Calculated properties

amidinate transfer from Al(Me-amd)Cl* to the Al/Co-terminated CoAl(110) surface to give AlCl* and Me-amd*, Me-amd: N,N'-dimethylacetamidinate / rev-vdW-DF2 / d(Al–N) at the transition state for the bond being cleaved: 2.66 Å / modulus of the imaginary harmonic frequency of the transition structure on a rigid slab: 57 cm⁻¹ / q$_{Bader}$(ads) at the TS: 0.03 e / zero-point vibrational energy correction to the forward reaction barrier: 0.00 eV
reaction Al(N(CH3)2)* + H* → Al* + HN(CH3)2* on Al-terminated θ-CuAl2(001) / rev-vdW-DF2 (remark: the saddle is only one stage's, and another may be higher; DFT didn't follow the whole path) / d(Al–N) at the transition state for the bond being cleaved: 1.92 Å / N-H bond length in the transition state (forming bond): 1.51 Å / modulus of the imaginary harmonic frequency of the transition structure on a rigid slab: 1124 cm⁻¹ / q$_{Bader}$(ads) at the TS: -0.13 e / zero-point vibrational energy correction to the forward reaction barrier: -0.06 eV